First-principles data

Task: estimate the BEEF-vdW result for LaH2Cl (C2/m).
Answer: computed energy gap 2.3 eV

Q: What does TM give for Zn2AuMg (I-4m2) (remark: doubtful: it includes the strain energy of another functional's geometry)?
A: The formation energy from the elements is -0.2 eV atom⁻¹.

Task: estimate the HISS result for Bi2AsS2(010) (C2/m) (6.1 Å slab).
Answer: computed E_g^dir 1.159 eV

Task: estimate the r2SCAN+SOC result for CaBa(100) (P4/nmm) (9.3 Å slab) (remark: doubtful: it includes the strain energy of another functional's geometry).
Answer: surface energy σ 0.4 J/m²

Q: What does DFT-LDA give for a freestanding sheet of Mo4Te5Se2S (remark: doubtful: it includes the strain energy of another functional's geometry)?
A: The mixing enthalpy ΔH_mix with respect to Mo2SeS3 and Mo2Te3Se in the same 2D structure is -1.145 meV per atom.

Task: estimate the DFT (PBEsol) result for IrY3(100) (Pnma) (7.2 Å slab).
Answer: density of states within about 0.2 eV of the Fermi energy 1.330 states/eV per atom

Q: What does N12-SX give for substitutional Se on the P site in Ti4P3 (I-43d) (substituted fraction x = 1/12)?
A: The density of states within about 0.4 eV of the Fermi energy is 0.498 states/eV per atom.

Q: What does HSEsol give for ZnCdMg2O4(11-20) (P3m1) (5.0 Å slab)?
A: The computed energy gap is 3.1 eV.